According to r²SCAN, Ga2ZnRh6Hf3 (Immm) (remark: doubtful: the cell and its end members may not have kept one structure) has an enthalpy of mixing ΔH_mix from the Fm-3m end members HfRh2Zn and HfRh2Ga of -1.236 meV/atom.